| Compound | System | Functional | Remark | Core-level Hf 4f7/2 binding energy (from the vacuum level of the adsorbate-free surface, calibrated to one measured line) [eV] |
|---|---|---|---|---|
| fluorinated monoclinic HfO2(-111) with a surface F density of 18.3 × 10¹⁴ cm⁻² | surface Hf atom (bonded to 4 F and O, and to O and C of the adsorbate; 0.2 Å below the adsorbate-free surface's top heavy atom) beside intact adsorbed AlMe2(OiPr), adsorption density 0.76 nm⁻² | PBEsol ΔSCF on r2SCAN+rVV10 geometries | its lab check passed, but had no case like this; the surface is metastable, as it has a lower form; its calibration, in a metal, may not carry over; a bond of the surface opens; less sure, as electrons probably drifted into a level that the hole pulls down; less sure for a transition metal in a compound | 24.44 |